r²SCAN+rVV10 run on individual W adatom on Ag(111) at +3% (tensile) in-plane biaxial strain finished: adatom–Ag bond length (shortest) at the lowest-barrier diffusion transition state = 2.69 angstrom, height above the topmost atom of the clean surface at the saddle point of the lowest-barrier hop = 2.00 angstrom, q_Bader at the saddle point of the easiest hop = 0.24 e, magnitude of the Hirshfeld atomic spin population N↑ − N↓ of the adatom at the easiest hop's saddle point = 4.28 μB